{"formula": "tetragonal NbPd5Al", "sg": "P4/mmm", "xc": "HSE06 hybrid DFT", "DOS within ~0.4 eV of EF [states/eV per atom]": 0.284}
{"formula": "monoclinic CaMnCl4", "sg": "P2/m", "case": "freestanding sheet, number of layers: 2", "xc": "PBEsol+DMFT", "largest long-lived d-shell local moment in the paramagnetic state [μ_B]": 4.877, "largest unscreened (instantaneous) d-shell local moment [μ_B]": 4.889}
{"formula": "monoclinic Ag2MnF6", "sg": "C2/m", "xc": "optPBE-vdW", "remark": "doubtful: it includes the strain energy of another functional's geometry", "formation enthalpy [eV/atom]": -1.9}
{"formula": "(0 1 0)-oriented orthorhombic MgRh3In2 surface", "sg": "Cmmm", "case": "20.1 Å thick film", "xc": "DFT (PBEsol)", "work function Φ [eV]": 4.5}
{"formula": "BiAlF6", "sg": "R-3", "case": "Ge substituting for Bi, 1 in 4", "xc": "r2SCAN meta-GGA", "lattice parameter a [Å]": 5.128, "c [Å]": 14.00, "mean dopant-site bond length (CN = 6) [Å]": 2.024, "relative change in mean atomic volume [%]": -3.984}
{"formula": "orthorhombic YSc3Pd8Cu4", "sg": "Immm", "xc": "r2SCAN meta-GGA", "density ρ [g cm⁻³]": 8.811, "average nearest-neighbor distance [Å]": 2.731, "lattice parameter a [Å]": 5.802, "cell length b [Å]": 7.433, "c [Å]": 11.62, "mean Sc–neighbor distance (12 nearest neighbors) [Å]": 2.800}
{"formula": "Chevrel-phase Mo3Se4", "case": "Te_Se defect (3-fold site), 1 of 16 replaced", "xc": "WC", "theoretical largest gap near EF [eV]": 1.112, "theoretical energy separation between the highest filled and lowest empty states [eV]": 0.019, "experiment": "undoped Mo3Se4 (Chevrel phase, R-3): band gap 0 eV (a metal, no gap)"}
{"formula": "(0 0 1)-oriented tetragonal RhPt2 surface", "sg": "I41/amd", "case": "11.6 Å thick film", "xc": "r2SCAN meta-GGA", "work function Φ [eV]": 5.5}
{"formula": "trigonal CsSrBiBr6", "sg": "P312", "case": "neutral Bi_Br defect, 27-atom supercell, referenced to the pure elements", "xc": "r2SCAN meta-GGA", "defect formation energy [eV]": 3.6}
{"formula": "rhombohedral TiSnPtS6", "sg": "R3", "xc": "HSE06+D3", "theoretical minimum direct band gap [eV]": 1.838}
{"formula": "tetragonal La6Rh4Pd", "sg": "I-42m", "case": "Ni_Pd defect, 1 of 4 replaced", "xc": "r2SCAN meta-GGA", "substitutional energy [eV]": 1.0}
{"formula": "tetragonal SrAg6As2", "sg": "P4/mmm", "case": "Zn_Ag defect (site 1 of 3), 1 of 24 replaced", "xc": "HSE06 hybrid DFT", "substitutional energy [eV]": -0.1}